Computed values

Calculations on Na$_2$AgBiBr$_6$ (space group R3, No. 146) with HSE06 yield a theoretical energy gap of 3.27 eV.
With r²SCAN, we obtain for Sc6GeAs2S3 (space group C2/m) a theoretical energy gap of 0.00 eV.
With HSE06, we obtain for HoBiI$_6$ (space group C2, No. 5) (remark: 4f levels left out) a theoretical energy gap of 3.47 eV.
With HSE06, we obtain for Rb2CeTbSe4 (space group P2/m) (remark: 4f levels left out) a theoretical energy gap of 2.79 eV.
With HSE06, we obtain for β-Ca$_3$Al$_2$N$_4$ a theoretical energy gap of 3.75 eV.
Calculations on ordered In$_{0.75}$Al$_{0.25}$N (space group Cm, No. 8) with HSE06 yield a theoretical energy gap of 1.41 eV.
Calculations on BaAg2SiTe2Se2 (space group C2) with HSE06 yield a theoretical energy gap of 0.92 eV.
Calculations on V$_{12}$FeAl$_3$ (space group Pmmm, No. 47) with r²SCAN yield a theoretical energy gap of 0.00 eV.
Calculations on MgVF$_6$ (space group C2, No. 5) with r2SCAN+U yield a theoretical energy gap of 1.33 eV.
Calculations on Li6ZnGe2 (space group C2/m) with HSE06 yield a theoretical energy gap of 0.00 eV.
With HSE06, we obtain for LiNdOSe (space group P4/nmm) (remark: 4f levels left out) a theoretical energy gap of 3.57 eV.
With r²SCAN, we obtain for Ta$_2$Rh$_4$Zn$_3$ (space group C2/m, No. 12) a theoretical energy gap of 0.00 eV.
Calculations on Cu$_2$ZnSnS$_4$ (CZTS) (space group Pmn2$_1$, No. 31) with HSE06 yield a theoretical energy gap of 1.22 eV.
Calculations on AlH$_2$P$_3$O$_{10}$·2H$_2$O (space group P2/c, No. 13) with HSE06 yield a theoretical energy gap of 7.78 eV.
Calculations on Th(CO$_3$)$_2$ (space group C2/c, No. 15) with r²SCAN yield a theoretical energy gap of 5.00 eV.
Calculations on Ba$_2$InTeS$_5$ (space group Cmc2$_1$, No. 36) with HSE06 yield a theoretical energy gap of 0.00 eV.
Calculations on CeCuS$_2$ (space group P2$_1$/c, No. 14) with HSE06 yield a theoretical energy gap of 2.09 eV.
Calculations on TaAu$_5$ (space group P$\bar{6}$2m, No. 189) with HSE06 yield a theoretical energy gap of 0.00 eV.
With HSE06, we obtain for Cu$_3$Ni$_3$Se$_8$ (space group R$\bar{3}$m, No. 166) a theoretical energy gap of 0.00 eV.
With r2SCAN+rVV10, we obtain for Y3Se (space group P-6m2) a theoretical energy gap of 0.00 eV.
Calculations on Cr$_3$Ti(PO$_4$)$_6$ (space group P1, No. 1) with HSE06 yield a theoretical energy gap of 1.15 eV.
With HSE06, we obtain for triclinic C₁₀H₁₀N₂NaO₄ReS₂ (space group No. 2) a theoretical energy gap of 3.66 eV.
With HSE06, we obtain for Li$_2$PbBeO$_4$ (space group I$\bar{4}$, No. 82) a theoretical energy gap of 3.10 eV.
With HSE06, we obtain for In$_3$Si$_{23}$ (space group Pm$\bar{3}$n, No. 223) a theoretical energy gap of 0.00 eV.